DFT (r2SCAN) gives Y3Ir2PdSn3 (P-62m) a volume of 21.2 Å³ per atom.

r²SCAN+U predicts that K2MnO2 (I4/mmm) has a volume of 20.3 Å³ per atom.